First-principles data

r²SCAN+rVV10//rev-vdW-DF2 run on CH3OH adsorbate on Mo(321) precovered with acetylacetonate (acac) at an areal density of 1.8 nm⁻², 1.67 nm² cell, acac: acetylacetonate (remark: the same calculation in rev-vdW-DF2 missed its lab check on clean surfaces; the layer has a lower arrangement that the search missed; the clean surface's cell may differ in width) finished: coverage-induced change in adsorption energy from the clean surface (positive if weaker) = -0.04 eV
optB88-vdW//rev-vdW-DF2 run on NH2NH adsorbed on Rh(211) precovered with 1.7 acac per nm², 1.78 nm² cell, acac: acetylacetonate (remark: the same calculation in rev-vdW-DF2 missed its lab check on clean surfaces; the clean surface was searched harder than the layer; the clean surface's cell may differ in width) finished: coverage-induced change in adsorption energy from the clean surface (positive if weaker) = 0.17 eV
r²SCAN+rVV10//rev-vdW-DF2 run on N2H4 adsorbed on Ru(0001) precovered with 1.3 dmbd per nm², 1.59 nm² cell, dmbd: 2,3-dimethylbutadiene (remark: the same calculation in rev-vdW-DF2 missed its lab check on clean surfaces; the clean surface's cell may differ in width) finished: coverage-induced change in adsorption energy from the clean surface (positive if weaker) = 0.29 eV
rev-vdW-DF2 run on SiH2Cl2 adsorbate on Ni/Si-terminated NiSi(111) with a preadsorbed Me-amd density of 1.9 nm⁻², 1.54 nm² cell, Me-amd: N,N'-dimethylacetamidinate (remark: this method missed its lab check on clean surfaces; an adsorbed state may be short-lived; the search may have missed a lower arrangement of the layer; the clean surface's cell may differ in width) finished: coverage-induced change in adsorption energy from the clean surface (positive if weaker) = -0.17 eV